## Cs2InGaTe4 in Cc
r2SCAN+rVV10 results
magnetic moment: 0.00 μB/atom